We ran ωB97M-V/SMD//B3LYP-D4 with no outer waters on aqueous [Zr(C3H6NO2)(OH)3(H2O)] (distorted octahedral, singlet, ligand bound by 1 amine N and 1 carboxyl O; ligand, in any protonation state: L-alaninate) and found that its Wiberg bond order from Zr to the ligand's carboxyl O is 0.48, its Wiberg bond order from Zr to the ligand's amine N is 0.32, its lowest Wiberg bond order from Zr to hydroxide is 0.85, its highest Wiberg bond order from Zr to hydroxide is 0.88 and its Wiberg bond order from Zr to water is 0.25.